Calculations on HgBi2F8 in C2/m with WC (remark: doubtful: it relaxed to a cell whose proportions differ from the given one's by over 8%) yield a volume of 14.6 Å³ per atom.
Calculations on SnMgSe2 in P63mc with DFT (LDA) yield a volume of 26.8 Å³ per atom.
With DFT (PBEsol), we obtain for La2SbO2 in I4/mmm a volume of 22.2 Å³ per atom.
Calculations on Sc3WRu4 in P4/mmm with DFT (PBEsol) yield a volume of 15.5 Å³ per atom.
Calculations on Ba2ZnF6 in P-3m1 with PET-MAD-S 1.6 (machine-learned potential) yield a volume of 14.5 Å³ per atom.
With HSEsol, we obtain for Ti2VGe2Si4 in C222 a volume of 13.6 Å³ per atom.
Calculations on SnGe2Si in Pmm2 with DFT (r2SCAN) yield a volume of 24.9 Å³ per atom.
Calculations on Hg4Se2STe in Pm with Stillinger-Weber (force field) yield a volume of 28.6 Å³ per atom.
Calculations on V2GaC in R3m with DFT (r2SCAN) yield a volume of 11.7 Å³ per atom.
Calculations on GaAlN2 in R-3m (at 3 GPa) with PET-OMAD-S (machine-learned potential) yield a volume of 8.7 Å³ per atom.
With DFT (r2SCAN), we obtain for CoGa2Se4 in I-42m a volume of 23.8 Å³ per atom.
With DFT (PBEsol), we obtain for Hf2IrPtCu2Al2 in P-4m2 a volume of 15.3 Å³ per atom.